When V on Sc's site in ScVO2(SeO3)2 in P21/c is calculated with hybrid DFT (HSE06) (remark: further charges may be stable), the trap level Et − Ev (2+/1+) is 0.28 eV, the trap depth Ec − Et (2+/1+) is 3.68 eV, the trap level Et − Ev (1+/0) is 1.61 eV, the trap depth Ec − Et (1+/0) is 2.35 eV, the trap level Et − Ev (0/1−) is 2.69 eV and the trap depth Ec − Et (0/1−) is 1.26 eV.